DFT results

V2Mn (space group I4/mmm) / LDA (VWN) / electronic DOS in a window of about ±0.2 eV centered on the Fermi energy 0.497 states/eV per atom / average Fermi velocity 5.081 10⁵ m/s
B19 MoRh, uniaxially strained by -2.4% along [100] / r²SCAN / volume per atom 14.4 Å³ per atom
EuAuAg (space group C2/m) / r²SCAN / electronic DOS in a window of about ±0.2 eV centered on the Fermi energy 0.785 states/eV per atom / spin polarization ratio near the Fermi energy 65.34 % / maximum spin magnetic moment on a single atom 6.511 Bohr magnetons
BiSH (space group P3m1) / r²SCAN+D3(BJ) / D_calc 7.409 g/cm³ / ⟨dNN⟩ 2.428 Å / cell parameter a 3.852 Å / avg. NN distance at the H site (3 neighbors) 2.271 Å